Calculated properties

We ran DFT-HSE06 on Tc(Ti) in rutile TiO2 (charge +1, spin 1, about C2 symmetry, nucleus: O with 2 Ti at 1.95 to 1.96 Å and 1 Tc at 1.99 Å, 1.99 Å from the atom with the most spin, mean of 2 alike) (remark: the sign means little, as η is near 1) and found that its quadrupole coupling eQVzz/h of ¹⁷O is -3.04 MHz and its field-gradient asymmetry η is 0.90. When the dissociation of adsorbed CH3OH into adsorbed CH3O and H on CH2CHCHCH2-precovered Ru(0001) (2.0 CH2CHCHCH2 per nm²) (A = 1.02 nm²) is calculated with optB88-vdW//rev-vdW-DF2 (remark: not checked against measurements), the reaction energy (each species adsorbed separately) is -0.65 eV.